Simulation summary

At the TPSS level, Ca$_{2}$TiGeN$_{4}$ (I-4) (remark: doubtful: it includes the strain energy of another functional's geometry) shows a formation energy referenced to the I-42d phases of CaGeN$_{2}$ and CaTiN$_{2}$ of 33.12 meV/atom.